Crystal	Symmetry	Functional	Formation energy [eV/atom]
tetragonal Ba1 Ca3 Hg4	P4/mmm, no. 123	r²SCAN	-0.6
trigonal lithium monoarsenide	P3221, no. 154	r2SCAN+D4	-0.5
trigonal Cu2 H1 Zn10	P-3m1, no. 164	GGA-PBEsol	0.0
tetragonal Ca1 P1 Pt3	P4/nmm, no. 129	r2SCAN+rVV10	-0.9